DFT results

| Formula | Case | Method | Remark | Result |
|---|---|---|---|---|
| Hf₀.₇₅Zr₀.₂₅O₂ in the tetragonal P42/nmc phase with 6.25% titanium substitution on the cation sublattice | σ = 0, single SQS configuration, Hf₂₃Zr₇Ti₂O₆₄ | PBEsol | the same calculation in r2SCAN+rVV10 missed its lab check | energy relative to the polar Pca21 phase 48.5 meV per formula unit |
| amorphous indium gallium zinc oxide with an atomic ratio of In:Ga:Zn = 2:3:1 | H atom (of a hydroxyl; nearest O at 0.972 and 2.17 Å; its O has Ga at 1.89 Å (which has 4 O), Ga at 1.92 Å (5 O)) at interstitial H (charge -1; as a hydroxyl; nearest metals Ga at 2.6 Å, Ga at 2.6 Å, Ga at 2.8 Å, Ga at 3.4 Å and Zn at 3.4 Å) | LAK on r2SCAN geometries | such values missed their lab check, which had only other elements; a learned potential made the glass; it may ionize in a larger cell; metals trap two of the electrons, and in HSE06 such forms are almost never as stable as charge +1 | quadrupole coupling C_Q of ²H 0.274 MHz; field-gradient asymmetry η 0.07 |